* MgCdPb2O4 (space group I4mm): rVV10 (remark: doubtful: the cell and its end members may not have kept one structure) enthalpy of mixing ΔH_mix from the P4mm end members CdPbO2 and MgPbO2 37.71 meV atom⁻¹